{"compound": "Mg3MoN4", "space_group": "Pmn2_1, orthorhombic", "method": "DFT-r2SCAN", "lattice thermal conductivity along a at 300 K by the Boltzmann equation in r2SCAN [W/(m K)]": 41.26, "lattice thermal conductivity along b at 300 K by the Boltzmann equation in r2SCAN [W/(m K)]": 34.03, "lattice thermal conductivity along c at 300 K by the Boltzmann equation in r2SCAN [W/(m K)]": 43.18, "free path beyond which half of the heat is carried at 300 K by the Boltzmann equation in r2SCAN [nm]": 146.1, "mean lattice thermal conductivity with one isotope of each element at 300 K by the Boltzmann equation in r2SCAN [W/(m K)]": 42.53, "share of the heat-carrying phonons' scattering that is by four-phonon collisions at 300 K by the Boltzmann equation in r2SCAN [%]": 2.0}
{"compound": "InSbO4", "space_group": "P2/c", "method": "DFT-r2SCAN", "lattice thermal conductivity along a at 300 K by the Boltzmann equation in r2SCAN [W/(m K)]": 17.58, "lattice thermal conductivity along b at 300 K by the Boltzmann equation in r2SCAN [W/(m K)]": 14.41, "lattice thermal conductivity along c at 300 K by the Boltzmann equation in r2SCAN [W/(m K)]": 19.48, "free path beyond which half of the heat is carried at 300 K by the Boltzmann equation in r2SCAN [nm]": 67.5, "mean lattice thermal conductivity with one isotope of each element at 300 K by the Boltzmann equation in r2SCAN [W/(m K)]": 17.27, "share of the heat-carrying phonons' scattering that is by four-phonon collisions at 300 K by the Boltzmann equation in r2SCAN [%]": 3.3}
{"compound": "Mg4ZnSe5", "space_group": "R3m, rhombohedral", "method": "DFT-r2SCAN", "lattice thermal conductivity along a at 300 K by the Boltzmann equation in r2SCAN [W/(m K)]": 15.36, "lattice thermal conductivity along b at 300 K by the Boltzmann equation in r2SCAN [W/(m K)]": 15.36, "lattice thermal conductivity along c at 300 K by the Boltzmann equation in r2SCAN [W/(m K)]": 10.90, "free path beyond which half of the heat is carried at 300 K by the Boltzmann equation in r2SCAN [nm]": 71.0, "mean lattice thermal conductivity with one isotope of each element at 300 K by the Boltzmann equation in r2SCAN [W/(m K)]": 14.83, "share of the heat-carrying phonons' scattering that is by four-phonon collisions at 300 K by the Boltzmann equation in r2SCAN [%]": 15.4}
{"compound": "CdGaSbS", "space_group": "R3m, rhombohedral", "method": "DFT-r2SCAN", "lattice thermal conductivity along a at 300 K by the Boltzmann equation in r2SCAN [W/(m K)]": 12.05, "lattice thermal conductivity along b at 300 K by the Boltzmann equation in r2SCAN [W/(m K)]": 12.05, "lattice thermal conductivity along c at 300 K by the Boltzmann equation in r2SCAN [W/(m K)]": 10.24, "free path beyond which half of the heat is carried at 300 K by the Boltzmann equation in r2SCAN [nm]": 133.3, "mean lattice thermal conductivity with one isotope of each element at 300 K by the Boltzmann equation in r2SCAN [W/(m K)]": 11.69, "share of the heat-carrying phonons' scattering that is by four-phonon collisions at 300 K by the Boltzmann equation in r2SCAN [%]": 17.0}
{"compound": "Ga2AlAsSe3", "space_group": "Cm, monoclinic", "method": "DFT-r2SCAN", "lattice thermal conductivity along a at 300 K by the Boltzmann equation in r2SCAN [W/(m K)]": 7.97, "lattice thermal conductivity along b at 300 K by the Boltzmann equation in r2SCAN [W/(m K)]": 15.04, "lattice thermal conductivity along c at 300 K by the Boltzmann equation in r2SCAN [W/(m K)]": 6.87, "free path beyond which half of the heat is carried at 300 K by the Boltzmann equation in r2SCAN [nm]": 80.8, "mean lattice thermal conductivity with one isotope of each element at 300 K by the Boltzmann equation in r2SCAN [W/(m K)]": 10.29, "share of the heat-carrying phonons' scattering that is by four-phonon collisions at 300 K by the Boltzmann equation in r2SCAN [%]": 13.8}
{"compound": "SrCd2P2", "space_group": "P-3m1, trigonal", "method": "DFT-r2SCAN", "lattice thermal conductivity along a at 300 K by the Boltzmann equation in r2SCAN [W/(m K)]": 4.46, "lattice thermal conductivity along b at 300 K by the Boltzmann equation in r2SCAN [W/(m K)]": 4.46, "lattice thermal conductivity along c at 300 K by the Boltzmann equation in r2SCAN [W/(m K)]": 3.46, "free path beyond which half of the heat is carried at 300 K by the Boltzmann equation in r2SCAN [nm]": 49.3, "mean lattice thermal conductivity with one isotope of each element at 300 K by the Boltzmann equation in r2SCAN [W/(m K)]": 4.23, "share of the heat-carrying phonons' scattering that is by four-phonon collisions at 300 K by the Boltzmann equation in r2SCAN [%]": 13.0}
{"compound": "orthorhombic lanthanum scandium oxide", "method": "DFT-r2SCAN", "lattice thermal conductivity along a at 300 K by the Boltzmann equation in r2SCAN [W/(m K)]": 4.71, "lattice thermal conductivity along b at 300 K by the Boltzmann equation in r2SCAN [W/(m K)]": 5.23, "lattice thermal conductivity along c at 300 K by the Boltzmann equation in r2SCAN [W/(m K)]": 5.50, "free path beyond which half of the heat is carried at 300 K by the Boltzmann equation in r2SCAN [nm]": 71.0, "mean lattice thermal conductivity with one isotope of each element at 300 K by the Boltzmann equation in r2SCAN [W/(m K)]": 5.15, "share of the heat-carrying phonons' scattering that is by four-phonon collisions at 300 K by the Boltzmann equation in r2SCAN [%]": 7.0}
{"compound": "chalcopyrite magnesium silicon arsenide", "method": "DFT-r2SCAN", "lattice thermal conductivity along a at 300 K by the Boltzmann equation in r2SCAN [W/(m K)]": 21.06, "lattice thermal conductivity along b at 300 K by the Boltzmann equation in r2SCAN [W/(m K)]": 21.06, "lattice thermal conductivity along c at 300 K by the Boltzmann equation in r2SCAN [W/(m K)]": 21.37, "free path beyond which half of the heat is carried at 300 K by the Boltzmann equation in r2SCAN [nm]": 233.7, "mean lattice thermal conductivity with one isotope of each element at 300 K by the Boltzmann equation in r2SCAN [W/(m K)]": 21.40, "share of the heat-carrying phonons' scattering that is by four-phonon collisions at 300 K by the Boltzmann equation in r2SCAN [%]": 10.0}